DFT results

We ran GGA-PBE on the neutral Si vacancy (next to 4 Si and 8 Ti) in orthorhombic Ti$_4$Si$_3$Ge [#69] (relative to the pure elements, supercell of 32 atoms) and found that its formation energy is 2.09 eV.

When the neutral S vacancy (site 2 of 4) in trigonal Zn$_6$S$_4$SeTe [#156] (relative to the pure elements, supercell of 36 atoms) is calculated with PBE+D3(BJ) (remark: doubtful: it includes the strain energy of another functional's geometry), the formation energy is 4.63 eV.

When a neutral O interstitial in orthorhombic SnO [#31] (in-plane strain: +2.4% biaxial, plane: (010), cell size: 32 atoms, μ_Sn at the Sn-rich limit) is calculated with LDA (remark: doubtful: it includes the strain energy of another functional's geometry), the formation energy is 1.37 eV.

When a neutral Cu interstitial defect in trigonal GaAl$_2$PAs$_2$ [#156] (relative to the pure elements, supercell of 24 atoms) is calculated with r²SCAN (remark: doubtful: it includes the strain energy of another functional's geometry), the formation energy is 2.16 eV.

When the neutral C vacancy in dolomite (CaMgC$_2$O$_6$) (relative to the pure elements, supercell of 40 atoms) is calculated with GGA-PBEsol, the formation energy is 10.02 eV.

We ran MACE-MPA-0 (machine-learned potential) on a neutral O interstitial defect in trigonal Al$_2$Cu [#164] (27-atom cell, Al-rich growth conditions) and found that its formation energy is -3.99 eV.

When the neutral Ag vacancy in tetragonal CoAgAl$_2$ [#123] (relative to the pure elements, supercell of 32 atoms) is calculated with GGA-PBEsol, the formation energy is 0.59 eV.

We ran GGA-PBE on the neutral S vacancy (next to 2 Hf and 1 Zr) in a sheet of HfZrS$_4$ (relative to the pure elements, supercell of 36 atoms) (remark: doubtful: it includes the strain energy of another functional's geometry) and found that its formation energy is 3.20 eV.